* amorphous In-Ga-Zn oxide (In:Ga:Zn = 3:2:1), Ga atom (bonded to 4 O; 3.76 Å from the defect) at an O vacancy (charge 0; the missing O was bonded to 1 In and 2 Ga; nearest metals Ga at 1.5 Å, Ga at 1.7 Å, In at 2.7 Å, Ga at 3.3 Å and Zn at 3.6 Å): LAK on r²SCAN geometries (remark: such values missed their lab check; a learned potential made the glass) quadrupole coupling C_Q of ⁷¹Ga 18.0 MHz
* amorphous indium gallium oxide with an atomic In:Ga ratio of 1:2, Ga atom (bonded to 4 O; 2.59 Å from the defect) at interstitial H (charge -1; as a hydroxyl; nearest metals In at 2.5 Å, In at 2.5 Å, Ga at 2.5 Å, Ga at 2.6 Å and In at 2.6 Å): HSE06 on r²SCAN geometries (remark: such values missed their lab check; a learned potential made the glass; metals trap two of the electrons, and in HSE06 such forms are almost never as stable as charge +1; the sign means little, as η is near 1) quadrupole coupling C_Q of ⁷¹Ga -27.6 MHz
* amorphous InGaZnO_x (In/Ga/Zn molar ratio 2/3/1), Ga atom (bonded to 4 O; 3.57 Å from the defect) at interstitial H (charge -1; as a hydroxyl; nearest metals Ga at 2.1 Å, Ga at 2.3 Å, In at 2.4 Å, Zn at 2.7 Å and Zn at 3.2 Å): HSE06 on r²SCAN geometries (remark: such values missed their lab check; a learned potential made the glass; the structure isn't a minimum in HSE06; metals trap two of the electrons, and in HSE06 such forms are almost never as stable as charge +1) quadrupole coupling C_Q of ⁷¹Ga 17.9 MHz
* amorphous InGaZnO<sub>4</sub>, Ga atom (bonded to 4 O; to 5 O without the defect; 3.23 Å from the defect) at an O vacancy with one H 2.2 Å away (charge -1; as H on metal; the missing O was bonded to 1 Ga and 2 Zn; the metals nearest to the vacant site are Zn at 1.6 Å, Ga at 1.7 Å, Zn at 1.7 Å, Zn at 2.7 Å and Zn at 3.3 Å): r2SCAN meta-GGA (remark: such values missed their lab check; a learned potential made the glass; it may ionize in a larger cell; metals trap two of the electrons, and in HSE06 such forms are almost never as stable as charge +1) quadrupole coupling C_Q of ⁷¹Ga -12.5 MHz, field-gradient asymmetry η 0.71
* amorphous indium gallium oxide with an atomic In:Ga ratio of 2:1, Ga atom (bonded to 5 O; 3.31 Å from the defect) at interstitial H (charge +1; as a hydroxyl; nearest metals In at 2.5 Å, In at 2.6 Å, In at 2.8 Å, Ga at 2.9 Å and In at 3.0 Å): HSE06 on r²SCAN geometries (remark: such values missed their lab check; a learned potential made the glass; includes a lasting rearrangement of the glass) quadrupole coupling C_Q of ⁷¹Ga 17.3 MHz
* amorphous gallium zinc oxide with an atomic Ga:Zn ratio of 5:1, Ga atom (bonded to 4 O; 3.05 Å from the defect) at two interstitial H from a split H2 (charge 0; as one H on metal and a hydroxyl; the metals nearest to either H are Ga at 1.6 Å, Ga at 2.4 Å, Ga at 2.5 Å, Zn at 2.8 Å and Ga at 3.0 Å): r2SCAN meta-GGA (remark: such values missed their lab check; a learned potential made the glass) quadrupole coupling C_Q of ⁷¹Ga 13.7 MHz, field-gradient asymmetry η 0.89
* amorphous indium gallium oxide with an atomic In:Ga ratio of 1:5, Ga atom (bonded to 5 O; 3.87 Å from the defect) at an O vacancy holding two H (charge +2; as one H on metal and a hydroxyl; the missing O was bonded to 3 Ga; nearest metals Ga at 1.9 Å, Ga at 1.9 Å, Ga at 3.1 Å, Ga at 3.8 Å and Ga at 3.9 Å): r2SCAN meta-GGA (remark: such values missed their lab check; a learned potential made the glass) quadrupole coupling C_Q of ⁷¹Ga -31.4 MHz, field-gradient asymmetry η 0.30
* amorphous InGaZnO_x (In/Ga/Zn molar ratio 1/3/2), Ga atom (bonded to 4 O; 3.67 Å from the defect) at an O vacancy holding one H (charge +1; as H on metal; the missing O was bonded to 2 Ga and 2 Zn; nearest metals Zn at 1.7 Å, Ga at 1.9 Å, Ga at 2.3 Å, Zn at 2.4 Å and Ga at 3.4 Å): LAK on r²SCAN geometries (remark: such values missed their lab check; a learned potential made the glass) quadrupole coupling C_Q of ⁷¹Ga -14.7 MHz